According to r2SCAN+rVV10, SiMe3F adsorbed on hydroxylated monoclinic HfO2(-111), with 2.3 terminal OH and 2.3 bridging OH per nm² (coverage 0.76 per nm², intact) (remark: at best metastable, as a reacted form is lower in r2SCAN+rVV10) has a net charge of the adsorbed species by Bader partitioning of 0.02 e and a VL shift upon adsorption of -0.66 eV.